compound; space group; case; functional; remark; result; observed
Ga-I; -; under uniaxial strain of -1% in the [010] direction; DFT (LDA); -; softest optical mode frequency at q = 0 (negative if unstable) 60.36 cm^-1; -
orthorhombic SnCSi2O8; Pmmm, No. 47; -; MACE-MPA-0 (machine-learned potential); -; softest optical mode frequency at q = 0 (negative if unstable) -857.4 cm^-1; -
AlN; -; +1.6% biaxial strain parallel to (11-20); PET-OMat-S (machine-learned potential); -; softest optical mode frequency at q = 0 (negative if unstable) 233.0 cm^-1; -
LaCuNCl; R3m; at 3 GPa; DFT-PBE; -; "softest optical mode frequency at q = 0 (negative if unstable) 97.27 cm^-1; direction-averaged optical dielectric constant 5.417"; -
monoclinic As2Sb2S3Te3; C2/m, No. 12; -; PBE+D3(BJ); -; softest optical mode frequency at q = 0 (negative if unstable) 30.85 cm^-1; -
orthorhombic LuYAl2O6; Imm2, No. 44; -; DFT-PBEsol; -; "softest optical mode frequency at q = 0 (negative if unstable) 71.24 cm^-1; direction-averaged optical dielectric constant 4.244; polarization-averaged long-wavelength refractive index 2.060"; -
tetragonal Cs2BrI; P4/mmm, No. 123; -; MACE-MPA-0 (machine-learned potential); -; softest optical mode frequency at q = 0 (negative if unstable) 31.28 cm^-1; -
Sc2BGe2; I4/mmm; -; DFT-PBE; -; softest optical mode frequency at q = 0 (negative if unstable) -111.0 cm^-1; -
rhombohedral Ba2BiSbO6; R-3, No. 148; +0.8% biaxial strain parallel to (10-10); DFT-PBEsol; -; softest optical mode frequency at q = 0 (negative if unstable) 52.80 cm^-1; -
hexagonal SiO2; P6322, No. 182; -1.2% biaxial strain parallel to (0001); SevenNet-0+D3(BJ) (machine-learned potential); -; softest optical mode frequency at q = 0 (negative if unstable) -29.36 cm^-1; -
trigonal Zn2SeTe; P3m1, No. 156; (11-20) in-plane biaxial strain of -1.5%, no out-of-plane cell relaxation; DFT-PBEsol; -; softest optical mode frequency at q = 0 (negative if unstable) 40.02 cm^-1; -
cubic NiSnSe; P213, No. 198; -; MACE-MPA-0 (machine-learned potential); -; softest optical mode frequency at q = 0 (negative if unstable) 74.54 cm^-1; -
cubic GeSi7; P-43m, No. 215; -1.2% biaxial strain parallel to (001); Tersoff (force field); -; softest optical mode frequency at q = 0 (negative if unstable) 199.6 cm^-1; -
Na3Hg; Fm-3m; -; DFT-PBEsol; -; softest optical mode frequency at q = 0 (negative if unstable) 63.37 cm^-1; -
Hg2SeTe; R3m; -; DFT (r2SCAN); -; softest optical mode frequency at q = 0 (negative if unstable) 17.65 cm^-1; -
TiSn3S8; R-3m; -; DFT-PBE; -; softest optical mode frequency at q = 0 (negative if unstable) -64.07 cm^-1; -
hexagonal Cs2Zn3N2O; P6/mmm, No. 191; -; MACE-MPA-0+D3(BJ) (machine-learned potential); -; softest optical mode frequency at q = 0 (negative if unstable) -130.9 cm^-1; -
tetragonal Cd3SSe2; I-4m2, No. 119; -; optB88-vdW; -; softest optical mode frequency at q = 0 (negative if unstable) 37.63 cm^-1; -
trigonal GeSi5; P3m1, No. 156; -; DFT-PBE; -; softest optical mode frequency at q = 0 (negative if unstable) 59.94 cm^-1; -
rhombohedral InGaPAs; R3m, No. 160; -; DFT (LDA); -; softest optical mode frequency at q = 0 (negative if unstable) 56.01 cm^-1; -
ZrNi2; Fd-3m; -; DFT-PBE; -; softest optical mode frequency at q = 0 (negative if unstable) 91.44 cm^-1; -
orthorhombic Ge3CO8; Cmmm, No. 65; -; SevenNet-l3i5 (machine-learned potential); doubtful: it relaxed to a cell whose proportions differ from the given one's by over 8%; softest optical mode frequency at q = 0 (negative if unstable) -401.2 cm^-1; -
1T-SnSe2; P-3m1; +0.5% uniaxial strain along [11-20]; MACE-MPA-0+D3(BJ) (machine-learned potential); -; softest optical mode frequency at q = 0 (negative if unstable) 116.5 cm^-1; -
SnSi3Ge4; P-4m2; -0.8% uniaxial strain along [001]; PET-MAD-S 1.6 (machine-learned potential); -; softest optical mode frequency at q = 0 (negative if unstable) 60.43 cm^-1; -
monoclinic CaCdZn4O6; Cm, No. 8; -; SevenNet-l3i5 (machine-learned potential); -; softest optical mode frequency at q = 0 (negative if unstable) 58.35 cm^-1; -
cubic Sb2Si2O7; Fd-3m, No. 227; -; DFT-PBEsol; -; softest optical mode frequency at q = 0 (negative if unstable) -168.4 cm^-1; -
vacancy-ordered double perovskite Cs2SnCl6; Fm-3m, No. 225; -2% biaxial strain parallel to (001); DFT-PBE; -; "softest optical mode frequency at q = 0 (negative if unstable) 36.04 cm^-1; direction-averaged optical dielectric constant 2.750; polarization-averaged long-wavelength refractive index 1.658"; unstrained Cs2SnCl6 (cubic, Fm-3m): refractive index 1.672 (at 589 nm)
tetragonal RbK2Mn2F7; I4/mmm, No. 139; (001) in-plane biaxial strain of +1.5%, no out-of-plane cell relaxation; MACE-MPA-0 (machine-learned potential); not the ground state; softest optical mode frequency at q = 0 (negative if unstable) 56.75 cm^-1; -
Y2AsPO8; I-42d; -; MACE-MPA-0 (machine-learned potential); -; softest optical mode frequency at q = 0 (negative if unstable) 35.00 cm^-1; -
orthorhombic PbPt2O3; Cmmm, No. 65; -; MACE-MPA-0 (machine-learned potential); -; softest optical mode frequency at q = 0 (negative if unstable) -286.1 cm^-1; -
alpha-Li2O; -; +1.2% biaxial strain parallel to (110); DFT-PBEsol; -; softest optical mode frequency at q = 0 (negative if unstable) 421.0 cm^-1; -
In2GeSnO7; Cm; -; MACE-MPA-0 (machine-learned potential); -; softest optical mode frequency at q = 0 (negative if unstable) 74.73 cm^-1; -